Crystal & Space group & Case & Method & cRPA Hubbard U for the frontier d bands [eV] & Constrained-RPA Hund's rule coupling in the frontier d manifold [eV] & cRPA U/W ratio of the frontier d bands & Ratio (cost of electron transfer between two ions)/(orbital broadening by hopping) \\
\hline
MoMgF6 & R-3 & bands: r2scan & constrained RPA (on r2SCAN's bands without spin) & 5.9 & 0.39 & 30.86 & 29.87 \\